| Crystal | Symmetry | Case | measured | Functional | Remark | Bulk modulus [GPa] |
|---|---|---|---|---|---|---|
| Ta$_2$WGe$_2$ | P4/mbm | - | - | PET-OMat-S (machine-learned potential) | - | 192 |
| Li$_2$CdSiSe$_2$Te$_2$ | Fmm2 | - | - | r2SCAN | - | 33 |
| MgY$_2$Te$_4$ | R$\bar{3}$m | - | - | r2SCAN+D3(BJ) | - | 30 |
| BaRu2SiP | I4mm | - | - | PET-OMat-S (machine-learned potential) | - | 75 |
| Ni$_2$CuGa | P4/mmm | lattice parameters set to Ni$_2$CuSn values | - | PBEsol | - | 94 |
| Ti3Ni4 | I4/mmm | on the lattice of Ti3Pd4 | - | PET-OMat-S (machine-learned potential) | - | 50 |
| Rh$_3$Au | Pm$\bar{3}$m | - | - | r2SCAN | - | 241 |
| MgSn$_3$N$_4$ | Pm$\bar{3}$m | - | - | r2SCAN | - | 168 |
| Sc2Cu2Al2InSn | Cmmm | - | - | PBEsol | - | 93 |
| Sc$_3$Pd$_2$In$_4$ | P$\bar{6}$ | - | - | PBEsol | - | 95 |
| IrPt2Ge4 | C2/m | - | - | PET-OMAD-S (machine-learned potential) | - | 143 |
| SrTe$_3$ | P$\bar{4}$2$_1$m | - | - | HSE06 | - | 30 |
| Cs$_2$LuScS$_4$ | R$\bar{3}$m | - | - | SevenNet-0 (machine-learned potential) | - | 43 |
| CoPt$_3$ | Cmmm | - | - | r2SCAN | - | 244 |
| Mg2PdH4 | I4/mmm | - | - | PBEsol | - | 79 |
| Au$_7$Cu | I4/mmm | - | - | PBEsol | - | 174 |
| V$_2$Al | Cmcm | - | - | PBEsol | - | 166 |
| LiHf2N3 | P-3m1 | - | - | PET-OMAD-S+D3(BJ) (machine-learned potential) | - | 160 |
| ordered Hg$_{0.125}$Zn$_{0.875}$S$_{0.875}$Se$_{0.125}$ | P3m1 | - | - | Stillinger-Weber (force field) | - | 76 |
| Co$_3$Ni$_2$ | P$\bar{3}$m1 | - | - | PET-OMat-S (machine-learned potential) | - | 165 |
| silver antimony telluride | R$\bar{3}$m | - | AgSbTe2 (Fm-3m): bulk modulus = 45 GPa | PBEsol | - | 61 |
| Cu₂S₄TiZn | I4̄, #82 | - | - | PBEsol | - | 88 |
| Fe$_3$Sn$_4$ | C2/m | - | - | PET-OMat-S (machine-learned potential) | - | 83 |
| In7As4Sb3 | R3 | - | - | PBEsol | - | 49 |
| Mg$_3$Zn$_3$Se$_4$Te$_2$ | P3m1 | - | - | PET-OMAD-S+D3(BJ) (machine-learned potential) | - | 52 |
| IrPtNi$_2$Al$_4$ | R$\bar{3}$m | - | - | PBEsol | - | 195 |
| YAgS$_2$ | C2/m | - | - | r2SCAN | - | 55 |
| YFeIrSi$_2$ | I$\bar{4}$m2 | - | - | PBEsol | - | 172 |
| palladium(II) selenide | R$\bar{3}$m | lattice parameters set to PtSe values | - | r2SCAN+rVV10 | - | 57 |
| Ba$_2$RuZnN | P4/mmm | - | - | HSE06 | - | 59 |
| FeCo$_5$Al$_2$ | I4/mmm | - | - | MACE-MPA-0 (machine-learned potential) | - | 189 |
| PtCoAl | P63/mmc | - | - | r2SCAN | doubtful | 196 |